Calculated properties

At the DFT-HSE06 level, CuPt4Al5 [P4/m] shows a calculated band gap of 0.00 eV.